Calculations on MgSc2O (R3m) with MACE-MPA-0 (machine-learned potential) yield a bulk modulus of 81 GPa. With PET-MAD-S 1.6 (machine-learned potential), we obtain for magnesium tin phosphide (MgSnP) (R-3m) a bulk modulus of 53 GPa.